Calculated properties

1. InGaZnO4 in the amorphous phase, O atom (bonded to 4 Zn at 1.92 to 2.07 Å), melt-quench model no. 3, without defects: LAK on r2SCAN geometries (remark: such values missed their lab check; a learned potential made the glass) electric quadrupole coupling constant C_Q of the O-17 nucleus -1.86 MHz